## Y6Rh4Zn5Au (Amm2)
r²SCAN results
mass density: 7.466 g/cm³
nearest-neighbor distance averaged over all atoms: 2.745 Å
cell length a: 7.741 Å
unit-cell parameter b: 12.07 Å
cell length c: 6.993 Å
avg. distance from Au to its 10 NNs: 3.019 Å